Calculated properties

Q: What does r2SCAN on HSE06 geometries give for the magnesium-vacancy pair (Mg_{Zr}–V_{O}) in monoclinic zirconium(IV) oxide (charge +1, spin 1/2, on the O site with 3 Zr at a mean 2.09 Å, about C1 symmetry, nucleus: Zr with 7 O at 2.09 to 2.34 Å, 3.9 Å from the atom with the most spin) (remark: this charge is never the stable one; the isotropic part is numerically unsure by about 3 MHz; the isotropic part lacks core polarization; in a test radical the isotropic part was over 25% off the all-electron value)?
A: The isotropic hyperfine parameter a for zirconium-91 is 1.53 MHz.

Task: estimate the r2SCAN on HSE06 geometries result for the nitrogen-titanium pair (N_{O}–Ti_{Hf}) in HfZrO4 (hafnium zirconate) (Pc) (polar orthorhombic phase, Hf and Zr in alternate (001) planes, charge 0, spin 1/2, on the O site with 2 Hf and 1 Zr at a mean 2.11 Å, about C1 symmetry, nucleus: Zr with 6 O at 2.02 to 2.27 Å and 1 N at 2.29 Å, 2.29 Å from the atom with the most spin) (remark: hardly checked against measurements for such a metal; this charge is never the stable one; the isotropic part is numerically unsure by about 3 MHz; the isotropic part lacks core polarization; in a test radical the isotropic part was over 25% off the all-electron value).
Answer: isotropic hyperfine parameter a for zirconium-91 8.47 MHz